* fcc Au: WC mean density of states in a window of roughly ±0.4 eV centred on EF 0.321 states/eV per atom
* thortveitite-type Mg2As2O7 in C2/m, (110) surface, 15.5 Å film: DFT (PBE) (remark: doubtful: the cells may differ in a second way, such as a distortion that only some of them made, so their differences needn't come from the stated change) surface energy 0.44 J m⁻²
* hcp Ru in P63/mmc: WC mean density of states in a window of roughly ±0.4 eV centred on EF 0.808 states/eV per atom
* D023 Al3Ti in I4/mmm: PET-OMat-S (machine-learned potential) formation energy -0.39 eV per atom [experiment: Al3Ti (γ, I4/mmm): formation enthalpy = -142.3 kJ/mol]